Calculated properties

r2SCAN predicts that interstitial hydrogen near the interfaces of SiO2 with the two polar faces of Al0.25Ga0.75N (3.6 Å on the SiO2 side of interface 2 (N-face Al0.25Ga0.75N(000-1)/a-SiO2), bonded to 1 O at charge +1 and 1 Ga at charge -1, E_F = VBM(Al0.25Ga0.75N), reservoir: H2 molecules) (remark: one site in one model; includes a wider rearrangement of the stack; not checked against measurements) has a formation energy, charge state -1 of 2.91 eV.
rev-vdW-DF2 predicts that CH2CH adsorbed on Al/Cu-terminated η2-CuAl (001) (b < c < a axis convention) (remark: this method missed its lab check) has an E_form using CH4 gas and H2 gas as references of 2.01 eV.
RPBE//rev-vdW-DF2 predicts that SiH2Cl on CoSi(100) (Co/Si termination) precovered by N,N′-diisopropylacetamidinate at 1.3 per nm² (1.56 nm² cell, iPr-amd: N,N'-diisopropylacetamidinate) (remark: the same calculation in rev-vdW-DF2 missed its lab check on clean surfaces) has a formation energy relative to SiH4(g), HCl(g) and H2(g) of -1.33 eV.
RPBE//rev-vdW-DF2 predicts that SiI2CH3 adsorbed on the (131) surface of C54-phase TiSi2 with mixed Si/Ti termination (lattice parameters a < b < c) (remark: the same calculation in rev-vdW-DF2 missed its lab check; some starts fell apart, so it may be short-lived) has an energy of formation from CH4(g), SiH4(g), HI(g) and H2(g) of -2.26 eV.
r2SCAN+rVV10//rev-vdW-DF2 gives the Ru(PF3)4 adsorbate on the Al/Ru-terminated RuAl(110) facet (remark: the same calculation in rev-vdW-DF2 missed its lab check; some starts fell apart, so it may be short-lived; the slab's lower magnetic state isn't used) a formation energy (reference phases: Ru(s), HF(g), PH3(g), H2(g)) of -11.67 eV.
r2SCAN+rVV10//rev-vdW-DF2 predicts that hydrogen adatom on iodine-precovered molybdenum (110) (5.3 × 10¹⁴ I atoms/cm²) (lateral cell area: 1.12 nm²) (remark: the same calculation in rev-vdW-DF2 missed its lab check on clean surfaces) has a formation energy referenced to gas-phase H2 of -0.71 eV and an adsorption energy difference from the bare surface (positive if weaker) of 0.10 eV.
RPBE//rev-vdW-DF2 predicts that Al(CH3)2Cp adsorbed on Al-terminated NiAl(100) (remark: the same calculation in rev-vdW-DF2 missed its lab check; an adsorbate's ring lies on the surface, and has nearly left its metal) has a formation energy (against Al(CH3)2Cp(g)) of -1.14 eV and a formation energy E_f with respect to solid aluminum and gaseous CH4 and H2 of 6.67 eV.
rev-vdW-DF2 gives the Ir(CH3C(O)CHC(CH2)O) adsorbate on the Ir(100) slab (remark: this method missed its lab check) a formation energy (reference phases: Ir(s), CH4(g), H2O(g), H2(g)) of 4.48 eV.
RPBE//rev-vdW-DF2 predicts that SiH3 adsorbed on Ru/Si-terminated CsCl-type RuSi(110) precovered with 8.2 CH3 per nm² (lateral cell area: 0.97 nm²) (remark: the same calculation in rev-vdW-DF2 missed its lab check on clean surfaces; the surface itself rearranges; the layer rearranges into a higher form than its reference, and a lower one may exist) has an E_form using SiH4 gas and H2 gas as references of 0.50 eV and an adsorption energy difference from the bare surface (positive if weaker) of 1.31 eV.
r2SCAN predicts that an O vacancy near the interface of SiO2 on Si0.75Ge0.25(110) strained to Si (5.1 Å into the amorphous SiO2 from interface 1, at a site bonded to 2 Si, Fermi level at the VBM of Si0.75Ge0.25, against O2 molecules) (remark: one site in one model; not checked against measurements) has a formation energy, charge state 0 of 5.60 eV.
HSE06 predicts that a Si vacancy near the interface of nitrided SiO2 on Si(110) (in Si, 8.4 Å from interface 1, site coordinated by 4 Si, E_F at the Si VBM, chemical potential referenced to Si) (remark: one site in one model; not checked against measurements) has a formation energy, charge state +2 of 4.13 eV, a formation energy, charge state +1 of 4.06 eV, a formation energy, charge state 0 of 4.14 eV, a formation energy, charge state -1 of 4.91 eV and a formation energy, charge state -2 of 5.74 eV.
r2SCAN+rVV10 predicts that an O vacancy near the interface between amorphous SiO2 and monolayer MoS2, SiO2 on top (a-SiO2, distance to interface 2: 3.2 Å, site coordination: 2 Si, E_F = E_VBM(ML MoS2), reference: O2 molecule) (remark: one site in one model; not converged with the cell's size; not checked against measurements) has a formation energy, charge state +2 of 7.50 eV.
HSE06 gives a single O vacancy in the near-interface region of an amorphous SiO2/(-201)-oriented β-Ga2O3 structure (6.1 Å into the β-Ga2O3 from interface 1, at a site bonded to 4 Ga, Fermi level at the VBM of β-Ga2O3, against O2 molecules) (remark: one site in one model; not converged with the cell's size; not checked against measurements) a formation energy, charge state +2 of -1.72 eV.
HSE06 predicts that an O vacancy holding one H in amorphous In-Si oxide (In:Si = 5:1) (mean over 5 sites with 4 In around the site, Fermi level at the conduction band minimum, against ½O2 and ½H2) (remark: a learned potential made the glass; not checked against measurements; some of its traps are shallow in r2SCAN, and may ionise in a larger cell; at some sites another trap is over 1 eV lower) has a formation energy of the defect in the -1 charge state of 4.51 eV.
HISS gives interstitial H near the interface of Al2O3 on As-terminated GaAs(001) (1.0 Å into the GaAs from interface 2, the lower As-terminated (001) face of GaAs against Al2O3, bonded to 1 As at charge +1, bonded to 1 As at charge -1, Fermi level at the VBM of GaAs, against H2 molecules) (remark: one site in one model; not checked against measurements) a formation energy, charge state +1 of -1.18 eV, a formation energy, charge state 0 of 0.41 eV and a formation energy, charge state -1 of 1.16 eV.
optB88-vdW//rev-vdW-DF2 predicts that surface-bound Rh(c-C(CHCH3)CHCHCHCH) on Rh (100) (remark: the same calculation in rev-vdW-DF2 missed its lab check; an adsorbate's ring lies on the surface, and has nearly left its metal) has a formation energy E_f with respect to solid rhodium and gaseous CH4 and H2 of 5.25 eV.
RPBE//rev-vdW-DF2 predicts that Ru(chd) adsorbed on Ru(10-15) precovered with 13.3 O per nm² (1.35 nm² cell, chd: 1,3-cyclohexadiene) (remark: the same calculation in rev-vdW-DF2 missed its lab check on clean surfaces; the layer rearranges into a higher form than its reference, and a lower one may exist; the search may have missed a lower arrangement of the layer) has a formation energy E_f with respect to solid ruthenium and gaseous CH4 and H2 of 7.49 eV.
HISS predicts that the As_Ga substitutional defect near the HfO2/GaAs(110) interface (7.1 Å into the GaAs from interface 2, the lower (110) face of GaAs against HfO2, at a site bonded to 4 As, Fermi level at the VBM of GaAs, against grey As and α-Ga) (remark: one site in one model; a hybrid's energy for a metal is a doubtful reference; not checked against measurements) has a formation energy, charge state +2 of 1.32 eV, a formation energy, charge state +1 of 1.89 eV, a formation energy, charge state 0 of 2.87 eV, a formation energy, charge state -1 of 4.66 eV and a formation energy, charge state -2 of 6.24 eV.
RPBE//rev-vdW-DF2 predicts that Al(CH3)2* on Al-terminated Al3Ta(110) precovered with 17.2 Al*/nm² (lateral cell area: 1.4 nm²) (remark: the same calculation in rev-vdW-DF2 missed its lab check on clean surfaces) has a formation energy E_f with respect to solid aluminum and gaseous CH4 and H2 of 1.23 eV and an adsorption energy difference from the bare surface (positive if weaker) of -0.05 eV.
HSE06 gives interstitial oxygen near the interface of amorphous Al2O3 on (-201) β-Ga2O3 (0.7 Å into the β-Ga2O3 from interface 1, bonded to 3 Ga at charge +1, bonded to 3 Ga at charge -2, Fermi level at the VBM of β-Ga2O3, against O2 molecules) (remark: one site in one model; its depth differs with its charge; not checked against measurements) a formation energy, charge state -1 of 5.79 eV.
r2SCAN+rVV10//rev-vdW-DF2 gives Ni(iPr-amd) adsorbed on Al-terminated Ni2Al3(10-11) (iPr-amd: N,N'-diisopropylacetamidinate) (remark: the same calculation in rev-vdW-DF2 missed its lab check) a formation energy (reference phases: Ni(s), CH4(g), NH3(g), H2(g)) of 5.24 eV.
r2SCAN+rVV10 predicts that an O vacancy near the interface between amorphous HfO2 and monolayer WS2, HfO2 on top (a-HfO2, distance to interface 2: 5.1 Å, site coordination: 3 Hf, E_F = E_VBM(ML WS2), reference: O2 molecule) (remark: one site in one model; the defect moves or rebonds away from this site; not converged with the cell's size; a lower structure may be missing; not checked against measurements) has a formation energy, charge state +2 of 0.24 eV.
RPBE//rev-vdW-DF2 predicts that SiH3SiH2 adsorbed on Si-terminated tetragonal MoSi2(112) precovered with 3.6 (Cp) per nm² (lateral cell area: 1.65 nm²) (remark: the same calculation in rev-vdW-DF2 missed its lab check on clean surfaces; the search may have missed a lower arrangement of the layer) has an E_form using SiH4 gas and H2 gas as references of 1.28 eV.
HSE06 gives missing O atom near the interface of a HfO2 film on Ge(001) (1.2 Å into the amorphous HfO2 from interface 1, the upper (001) face of Ge against HfO2, at a site bonded to 1 Ge + 1 Hf, Fermi level at the VBM of Ge, against O2 molecules) (remark: one site in one model; includes a wider rearrangement of the stack; the defect moves or rebonds away from this site; not converged with the cell's size; a lower structure may be missing; not checked against measurements) a formation energy, charge state +2 of -0.54 eV.